DFT results

| crystal | space group | system | method | result |
|---|---|---|---|---|
| Ru2RhPt | P4mm | - | OFR2 | density of electronic states g(E) within roughly 0.2 eV on either side of the Fermi level 1.112 states/eV per atom; Fermi velocity averaged over the Fermi surface 4.769 10⁵ m/s |
| Ag3CuAl2 (110) surface | P4mm | 8.6 Å thick film | LDA | density of electronic states g(E) within roughly 0.2 eV on either side of the Fermi level 0.310 states/eV per atom |